α-NiMoO₄, Au substitutional on Mo (AuMo) (site 2 of 2), 1 in 4 | BEEF-vdW | calculated energy gap between occupied and unoccupied states 0.042 eV
rhombohedral Al4C3 (space group R-3m), Te substituting for Al (site 1 of 2), 1 in 16 | LAK | calculated energy gap between occupied and unoccupied states 0.000 eV
orthorhombic CaCu₂O₄ (space group Pmna), Cd substitutional on Cu (CdCu), 1 in 8 | r2SCAN+D4 | calculated energy gap between occupied and unoccupied states 0.435 eV
B1 ZnO, N substitutional on O (NO), 25% N | DFT-HSE06 | calculated energy gap between occupied and unoccupied states 0.000 eV | net μ_spin per cell 1 μB | maximum site-projected spin moment 0.552 μB
K2AlH5 (space group P4/mmm), neutral H vacancy (2-fold site), 32-atom cell | DD-RSH-CAM | calculated energy gap between occupied and unoccupied states 2.192 eV | net μ_spin per cell 1 μB | maximum site-projected spin moment 0.022 μB
Bi2Sb2S3Te3, Pb substituting for Bi in a sheet, 1 in 4 | DFT (LDA) | calculated energy gap between occupied and unoccupied states 0.000 eV
triclinic TlSnCl₃ (space group P1̄), Bi substitutional on Sn (BiSn), 1 in 6 | DD-PBE0 | calculated energy gap between occupied and unoccupied states 2.009 eV | net μ_spin per cell 1 μB | maximum site-projected spin moment 0.428 μB
Ge3Si3N8 (space group R3), Bi substituting for Ge, 1 in 6 | DD-RSH-CAM | calculated energy gap between occupied and unoccupied states 1.734 eV | net μ_spin per cell 1 μB | maximum site-projected spin moment 0.264 μB
rhombohedral Al₆Ge₅ (space group R3̄c), Zn substitutional on Ge (ZnGe) (4-fold site), 1 in 30 | DFT-r2SCAN | calculated energy gap between occupied and unoccupied states 0.000 eV
triclinic ScBiS₂ (space group P1), neutral H in an interstitial position (Hᵢ), 32-atom cell | vdW-DF3-opt1 | calculated energy gap between occupied and unoccupied states 0.000 eV
tetragonal K₂Ca₂SbBi (space group P4mm), neutral vacant K site (VK) (next to 1 Sb), 24-atom cell | B1WC | calculated energy gap between occupied and unoccupied states 0.000 eV
Hf3TiS4Se4 (space group P-3m1), neutral Ti interstitial, 36-atom cell | HSE06+D3(BJ) | calculated energy gap between occupied and unoccupied states 0.000 eV
AgCd2InS4 (space group Cm), Sb substituting for Cd (site 2 of 2), 1 in 8 | DFT-HSE06 | calculated energy gap between occupied and unoccupied states 0.000 eV
orthorhombic Sr₄TiCoO₈ (space group Cmmm) | SOGGA | calculated energy gap between occupied and unoccupied states 0.000 eV
NaScP2S6 (space group Fdd2), Bi substituting for S (site 2 of 3), 1 in 24 | DFT-PBEsol | calculated energy gap between occupied and unoccupied states 0.323 eV
trigonal WMoSSe₂Te (space group P3m1), Sb substitutional on Se (SbSe) (site 2 of 4), 1 in 12 | B1WC (remark: doubtful: the moment doesn't fit the electron count, so bands are partly filled on this k-mesh) | calculated energy gap between occupied and unoccupied states 0.000 eV | net μ_spin per cell 0.500 μB | maximum site-projected spin moment 0.147 μB
orthorhombic In₄Al₃As₄Sb₃ (space group Imm2) | PBEsol+D3 | calculated energy gap between occupied and unoccupied states 0.116 eV
monoclinic Hf₂Se₃ (space group P2₁/m), neutral Se self-interstitial (Seᵢ), 30-atom cell | DFT-HSE06 | calculated energy gap between occupied and unoccupied states 0.000 eV
Ba2LaRuO6 (space group R-3), Rb substituting for Ba, 1 in 6 | WC (remark: not the ground state) | calculated energy gap between occupied and unoccupied states 0.000 eV
rhombohedral LaYO₂ (space group R3̄m), Sc substitutional on Y (ScY), 1 in 7 | DFT-r2SCAN | calculated energy gap between occupied and unoccupied states 0.000 eV
alpha-CuP₂O₄H₄ | HSE06+D3(BJ) | calculated energy gap between occupied and unoccupied states 4.201 eV | maximum site-projected spin moment 0.776 μB
hexagonal BaPtTe (space group P6₃/mmc), neutral O in an interstitial position (Oᵢ), 24-atom cell | B1WC (remark: doubtful) | calculated energy gap between occupied and unoccupied states 0.152 eV | net μ_spin per cell 0.000 μB
rhombohedral Na₃InCl₆ (space group R3), Hg substitutional on Na (HgNa) (site 3 of 3), 1 in 9 | SCAN | calculated energy gap between occupied and unoccupied states 0.386 eV
monoclinic NiBiF₅ (space group C2/c), Fe substitutional on Ni (FeNi), 1 in 4 | DFT-HSE06 (remark: not the ground state) | calculated energy gap between occupied and unoccupied states 3.069 eV | net μ_spin per cell 10 μB | maximum site-projected spin moment 3.574 μB